First-principles data

- TiTaO<sub>4</sub> (Cmmm, #65): r2SCAN electronic density of states near the Fermi level (within about 0.2 eV) 0.439 states/eV per atom, spin polarization P close to the Fermi level 72.66 %, largest single-site spin moment (m<sub>max</sub>) 0.506 μB
- MnPtAgGe (F-43m): r2SCAN+rVV10 electronic density of states near the Fermi level (within about 0.2 eV) 0.310 states/eV per atom, Fermi velocity averaged over the Fermi surface 7.119 10⁵ m/s, spin polarization P close to the Fermi level -2.13 %, largest single-site spin moment (m<sub>max</sub>) 4.078 μB
- TiNbSi4 (F222), -3.6% biaxial strain in the (010) plane: PBEsol electronic density of states near the Fermi level (within about 0.2 eV) 0.265 states/eV per atom
- Sr2RuSnO6 (I4/m, tetragonal), under biaxial strain of +1.6% in the (001) plane: PBE electronic density of states near the Fermi level (within about 0.2 eV) 0.424 states/eV per atom, spin polarization P close to the Fermi level -99.83 %, largest single-site spin moment (m<sub>max</sub>) 1.403 μB
- PbSi3Ge4 (P-4m2): PW91 (remark: doubtful) electronic density of states near the Fermi level (within about 0.2 eV) 0.072 states/eV per atom
- ZrCrN2 (P4/mmm), +2.25% biaxial strain in the (001) plane: PBEsol electronic density of states near the Fermi level (within about 0.2 eV) 0.379 states/eV per atom, Fermi velocity averaged over the Fermi surface 5.425 10⁵ m/s, spin polarization P close to the Fermi level 26.99 %, largest single-site spin moment (m<sub>max</sub>) 2.627 μB, energy relative to the unstrained structure 17.67 meV per atom, half-trace of the in-plane stress tensor (compression negative) 11.72 GPa
- Mn<sub>2</sub>Ni<sub>4</sub>InSb (R-3m, #166), -0.5% biaxial strain parallel to (0001): PBE electronic density of states near the Fermi level (within about 0.2 eV) 0.642 states/eV per atom, spin polarization P close to the Fermi level -28.19 %, largest single-site spin moment (m<sub>max</sub>) 3.594 μB, energy relative to the unstrained structure 0.606 meV per atom, half-trace of the in-plane stress tensor (compression negative) -1.337 GPa
- CrNbCSi (R3m, #160), external pressure of 4.5 GPa: PBEsol electronic density of states near the Fermi level (within about 0.2 eV) 0.945 states/eV per atom, Fermi velocity averaged over the Fermi surface 2.616 10⁵ m/s, largest single-site spin moment (m<sub>max</sub>) 0.064 μB, spin polarization P close to the Fermi level -4.39 %
- WNbCN (R3m, #160): r2SCAN electronic density of states near the Fermi level (within about 0.2 eV) 0.333 states/eV per atom, Fermi velocity averaged over the Fermi surface 6.445 10⁵ m/s
- WPI (P-6m2): LDA electronic density of states near the Fermi level (within about 0.2 eV) 0.568 states/eV per atom
- NaAuCl<sub>2</sub> (P4/mmm, #123): r2SCAN (remark: doubtful) electronic density of states near the Fermi level (within about 0.2 eV) 0.084 states/eV per atom
- Ru7Rh3 (P3m1), +1% biaxial strain in the (10-10) plane: PBE electronic density of states near the Fermi level (within about 0.2 eV) 0.994 states/eV per atom
- erbium monosulfide (ErS) (P6<sub>3</sub>/mmc, #194): PBE electronic density of states near the Fermi level (within about 0.2 eV) 2.786 states/eV per atom, Fermi velocity averaged over the Fermi surface 0.682 10⁵ m/s, spin polarization P close to the Fermi level -89.36 %, largest single-site spin moment (m<sub>max</sub>) 2.372 μB, total energy with respect to the NaCl-type structure 73.96 meV per atom
- PbGe (P-3m1, #164): PBEsol electronic density of states near the Fermi level (within about 0.2 eV) 0.168 states/eV per atom
- TiTaAlC (P-3m1, #164), +3% biaxial strain parallel to (0001): PBEsol electronic density of states near the Fermi level (within about 0.2 eV) 0.313 states/eV per atom, energy relative to the unstrained structure 27.03 meV per atom, half-trace of the in-plane stress tensor (compression negative) 10.23 GPa
- PtAgCu3 (R3m), +2.4% biaxial strain in the (11-20) plane: r2SCAN electronic density of states near the Fermi level (within about 0.2 eV) 0.316 states/eV per atom
- PtNiSi (F-43m, #216): r2SCAN electronic density of states near the Fermi level (within about 0.2 eV) 0.494 states/eV per atom, Fermi velocity averaged over the Fermi surface 5.786 10⁵ m/s
- rock-salt GaTe (Fm-3m): PBE electronic density of states near the Fermi level (within about 0.2 eV) 0.410 states/eV per atom, Fermi velocity averaged over the Fermi surface 11.12 10⁵ m/s
- LiScZr<sub>2</sub> (Pmm2, #25), external pressure of 6 GPa: PBE electronic density of states near the Fermi level (within about 0.2 eV) 1.112 states/eV per atom
- ordered CdS<sub>0.5</sub>Se<sub>0.5</sub> (R-3m, #166): PBEsol electronic density of states near the Fermi level (within about 0.2 eV) 0.236 states/eV per atom, Fermi velocity averaged over the Fermi surface 3.265 10⁵ m/s
- Nb<sub>3</sub>MoRu<sub>4</sub> (Pmmm, #47), external pressure of 20 GPa: PBEsol electronic density of states near the Fermi level (within about 0.2 eV) 1.222 states/eV per atom
- TaMo<sub>3</sub>N<sub>4</sub> (P2/m, #10), uniaxially strained by +0.75% along [001]: LDA electronic density of states near the Fermi level (within about 0.2 eV) 0.490 states/eV per atom
- FePtB (Fmmm, #69), cell parameters taken from FeCoB: PW91 electronic density of states near the Fermi level (within about 0.2 eV) 0.818 states/eV per atom, spin polarization P close to the Fermi level -31.21 %, largest single-site spin moment (m<sub>max</sub>) 1.532 μB
- Si<sub>3</sub>CGe<sub>2</sub> (P3m1, #156): LDA electronic density of states near the Fermi level (within about 0.2 eV) 0.124 states/eV per atom, shear modulus (VRH average) 61.50 GPa, modulus of elasticity (Hill average) 153.2 GPa, elastic stiffness constant C<sub>11</sub> 164.7 GPa, elastic stiffness constant C<sub>12</sub> 58.76 GPa, elastic stiffness constant C<sub>13</sub> 52.65 GPa